DFT results

We ran DFT-HSE06 on Nb substituting for Mo (site 2 of 2) in α-NiMoO4 in C2/m (25% Nb) and found that its calculated largest spacing between adjacent energy levels near the Fermi level is 2.593 eV, its calculated HOMO-LUMO gap is 0.740 eV, its net spin magnetic moment per cell is 7 μ_B and its highest spin magnetic moment among all atomic sites is 1.736 μ_B. As measured, undoped NiMoO4 (C2/m) has a band gap of 2.2 eV.